DFT results

Task: estimate the DFT-r2SCAN result for IrNiRu2Cu2 (C2/m) (remark: doubtful: it includes the strain energy of another functional's geometry).
Answer: ΔE_mix vs. P-3m1 IrNi3Cu2 and P-3m1 IrRu3Cu2 39.75 meV atom⁻¹

Q: What does DFT-PBEsol give for NpRh3 (R-3m)?
A: The DOS within ~0.4 eV of EF is 2.078 states/eV per atom, the spin polarization around the Fermi energy is 63.07 %, the G_Hill is 79.74 GPa, the VRH-averaged elastic modulus E is 214.3 GPa, the second-order elastic constant C11 is 336.9 GPa and the second-order elastic constant C12 is 175.7 GPa.